DFT results

Formula & Symmetry & Method & Magnetic moment per atom [μB/atom] \\
\hline
Ag$_{3}$TeS & P2$_{1}$/c, monoclinic & r2SCAN+rVV10 & 0.0 \\